DFT results

Crystal & System & Method & Remark & Result \\
\hline
amorphous InGaZnO_x (In/Ga/Zn molar ratio 3/2/1) & O atom (neighbours Ga at 1.81 Å (which has 4 O), Ga at 1.87 Å (4 O), Ga at 1.99 Å (5 O); 3.29 Å from the defect) at an O vacancy holding one H (charge +1; as H on metal; the missing O was bonded to 2 In and 1 Ga; nearest metals In at 1.9 Å, In at 2.1 Å, Ga at 2.7 Å, Ga at 3.1 Å and Ga at 3.4 Å) & HSE06 on r2SCAN geometries & such values missed their lab check; a learned potential made the glass & ¹⁷O NMR quadrupolar coupling parameter C_Q 5.34 MHz; quadrupolar asymmetry 0.43 \\
a-InGaO (In:Ga = 2:1) & O atom (bonded to 1 In and 2 Ga at 1.89 to 2.11 Å), pristine structure from quench run 8 & LAK on r2SCAN geometries & such values missed their lab check; a learned potential made the glass & ¹⁷O NMR quadrupolar coupling parameter C_Q 4.41 MHz \\
amorphous InGaZnO_x (In/Ga/Zn molar ratio 2/3/1) & O atom (bonded to 3 Ga; 3.26 Å from the defect) at an O vacancy (charge 0; the missing O was bonded to 2 In, 1 Ga and 1 Zn; nearest metals Zn at 1.4 Å, In at 1.8 Å, In at 2.3 Å, Ga at 2.7 Å and Ga at 3.8 Å) & r2SCAN & such values missed their lab check; a learned potential made the glass & ¹⁷O NMR quadrupolar coupling parameter C_Q 5.60 MHz; quadrupolar asymmetry 0.24 \\
amorphous In-Ga oxide (In:Ga = 1:5) & O atom (bonded to 1 In and 2 Ga; 3.78 Å from the defect) at interstitial H (charge +1; as a hydroxyl; nearest metals Ga at 2.5 Å, In at 2.6 Å, Ga at 2.6 Å, In at 2.6 Å and Ga at 2.7 Å) & r2SCAN & such values missed their lab check; a learned potential made the glass & ¹⁷O NMR quadrupolar coupling parameter C_Q 5.80 MHz; quadrupolar asymmetry 0.18 \\
a-GaZnO (Ga:Zn = 5:1) & O atom (bonded to 2 Ga and 2 Zn at 1.89 to 2.04 Å), pristine structure from quench run 7 & LAK on r2SCAN geometries & such values missed their lab check; a learned potential made the glass & ¹⁷O NMR quadrupolar coupling parameter C_Q 2.97 MHz \\
a-GaZnO (Ga:Zn = 1:1) & O atom (bonded to 1 Ga and 2 Zn; 3.85 Å from the defect) at an O vacancy (charge 0; the missing O was bonded to 2 Ga and 1 Zn; nearest metals Ga at 1.4 Å, Zn at 1.9 Å, Ga at 2.0 Å, Ga at 3.3 Å and Ga at 3.4 Å) & HSE06 on r2SCAN geometries & such values missed their lab check; a learned potential made the glass & ¹⁷O NMR quadrupolar coupling parameter C_Q 5.15 MHz \\